First-principles data

Calculations on InGaS₃ (space group Cmc2₁, orthorhombic) with mBJ yield a calculated mBJ band gap indirectness (E_dir − E_g) of 0.11 eV.